formula, space group, system, method, remark, result
MnPt5, Cmmm, -, SevenNet-0 (machine-learned potential), without LO-TO splitting, highest zone-center phonon frequency 168 cm⁻¹
RbYS2, "P-3m1, trigonal", -, hybrid DFT (HSE06), -, density 3.584 g/cm³; mean distance to the nearest neighbour 2.916 Å; lattice constant a 4.033 Å; lattice constant c 7.844 Å; mean distance from the Rb site to its 6 nearest neighbours 3.366 Å
Cu2ZnAl2Se5, "Cm, monoclinic", -, DFT (PBEsol), -, transverse speed of sound in a polycrystal 2.413 km/s; elastic Debye temperature 289.3 K
MnCo2Ga3, "P4/mmm, tetragonal", -, hybrid DFT (HSE06), doubtful, volume 13 Å³ per atom
MgLi5, "P-62m, hexagonal", -, DFT (r2SCAN), without LO-TO splitting, highest zone-center phonon frequency 325 cm⁻¹
VRu2Zn, "P4/mmm, tetragonal", -1.5% uniaxial deformation along [110], SCAN, -, density of states within about 0.2 eV of the Fermi level 0.623 states/eV per atom; mean Fermi velocity 3.783 10⁵ m/s
TiMoC2, "R3m, rhombohedral", -, DFT (LDA), doubtful: it includes the strain energy of another functional's geometry, formation energy -0.6 eV per atom
MgCdZn5Se7, "R3m, rhombohedral", -, DFT (LDA), -, volume 23 Å³ per atom
Pt2Pd2Mg, Immm, -, hybrid DFT (HSE06), -, formation energy -0.5 eV per atom
AgAl7, Fm-3m, -, RPA@r2SCAN, -, formation energy 0.0 eV per atom
In3GaSbPAs2, Cm, -, HISS, -, calculated band gap 0.4 eV
CSi7, "Pmm2, orthorhombic", -, DFT (LDA), -, volume 17 Å³ per atom
Al2AsSb, "R-3m, rhombohedral", -, DFT (LDA), without LO-TO splitting, highest zone-center phonon frequency 297 cm⁻¹
tetragonal molybdenum digermanide, -, -, WC, -, lowest optical phonon at the zone centre (negative if imaginary) 190.1 cm⁻¹
MgSe2, "Pnnm, orthorhombic", lattice fixed to that of MgTe2, hybrid DFT (HSE06), -, calculated band gap 1.5 eV
AlBAs2, "R3m, rhombohedral", -3% axial strain along [1-100] at fixed cross-section, DFT (r2SCAN), -, lowest optical phonon at the zone centre (negative if imaginary) 92.48 cm⁻¹